DFT results

1. Pa5SiSb3 (#193): r2SCAN+rVV10 volume 25 Å³/atom
2. K2PtBr4 (#123): DFT-r2SCAN field gradient Vzz at Br 39.98 10²¹ V/m², asymmetry η of the gradient at Br 0.09, quadrupole resonance frequency of ⁷⁹Br 149.4 MHz, quadrupole coupling of ⁷⁹Br 298.4 MHz
3. Li2CN2 (#194): r2SCAN, of the electrons alone, at long wavelengths refractive index 1.674, birefringence 0.442
4. SrSnS3 (#62): DFT-r2SCAN energy of formation -1.3 eV/atom
5. Ca2MgPd3 (R-3m): DFT-r2SCAN resistivity at 300 K of a square wire 8 nm wide in r2SCAN 21.2 μΩ cm
6. V3MoP4 (#187): DFT-r2SCAN density 5.71 g/cm³, energy above competing phases 31 meV/atom, states at Fermi level 0.46 per eV per atom
7. TlPt2S3 (#164): HSE06 with spin-orbit coupling calculated band gap 1.1 eV
8. Li5ReN4 (Pmmn): DFT-r2SCAN density 4.28 g/cm³, energy above competing phases -106 meV/atom, cohesive energy 4.25 eV/atom
9. TiMoSn (Cmcm): DFT-r2SCAN largest atomic moment 0.38 μB, magnetisation 0.02 T, size of the spin polarisation at Fermi level 23 %
10. NaIn4Pb3 (#187): linear response in PBEsol electron-phonon coupling λ 1.24
11. RaSrSi (Pnma): LAK energy of formation -0.3 eV/atom
12. ThBeGe (#194): phonons alone in r2SCAN, at 300 K mean free path of electrons at 300 K in r2SCAN 24.6 nm
13. La2WO6 (#121): DFT-r2SCAN energy of formation -3.2 eV/atom; vs experimental value: La2WO6 (phase not stated): formation enthalpy = -2807 kJ/mol
14. WIrGa (#216): r2SCAN+rVV10 calculated band gap 0.0 eV
15. Sc2Cu (I4/mcm): DFT-r2SCAN largest atomic moment 0.31 μB, magnetisation 0.25 T, size of the spin polarisation at Fermi level 15 %, lead of parallel spins over the best other order 33 meV per magnetic atom
16. KBi2O2F3 (#129): DFT-r2SCAN calculated least direct gap 4.02 eV